Calculated properties

Ga4Se3S [P3m1], Pb substituting for Ga (site 3 of 4), 6.25% Pb by PBE+D3(BJ) => computed widest gap near the Fermi level 0.255 eV
tetragonal NbAs [I41md, no. 109], Ti replacing Nb, substituted fraction x = 1/18 by PBEsol => lattice constant a 3.434 Å, lattice constant c 11.62 Å, mean distance from the doped site to its 6 nearest neighbours 2.583 Å, change in volume per atom -0.134 %
orthorhombic Zr3VN4 [Cmmm, no. 65] by MACE-MPA-0 (machine-learned potential) => volume 11.4 Å³ per atom
trigonal MoVSeTe3 [P3m1, no. 156] by LDA => density of states within about 0.4 eV of the Fermi level 0.357 states/eV per atom, spin polarisation near the Fermi level -19.26 %, largest spin moment on one atom 1.025 μB
monoclinic Al6P2As3Sb [Cm, no. 8] by PBEsol+D3 => volume 23.0 Å³ per atom
Cd2AsCl [P3m1], (11-20) surface, 9.0 Å film by PBE => mean distance to the nearest neighbour 2.584 Å, distance between the film's outermost nuclei 7.826 Å, shortest distance between two atoms 2.536 Å
TiN [I4/mmm], Nb substituting for Ti, under +2.25% of biaxial strain in the (001) plane, 1 in 16 by PET-OMat-S (machine-learned potential) => substitution energy 1.58 eV
NaLiSe [F-43m], (110) surface, 4.6 Å film by LDA (remark: doubtful: it includes the strain energy of another functional's geometry) => surface energy 0.38 J/m²
tetragonal VIr, neutral Ir vacancy, biaxial ε∥ = +0.75% on (001), 32 atoms/cell by PBEsol => mean outward shift of the defect site's first shell of neighbours -0.009 Å, largest shift of a host atom 0.162 Å
monoclinic HfPtSe3Te [Pm, no. 6], two-dimensional crystal, 2-layer by PBE+D3(BJ) (remark: doubtful) => work function 4.51 eV
rhombohedral LaNi2Si(11-20) [R-3m, no. 166], 4.0 Å thick film by r2SCAN => density of states within about 0.2 eV of the Fermi level 0.853 states/eV per atom
ZrSSe [P-3m1], sheet, 1 layer by HSE06 => computed smallest direct gap 2.050 eV